According to r²SCAN, Zr₂FeP₂ (C2/m, No. 12) has an energy of formation of -1.17 eV per atom.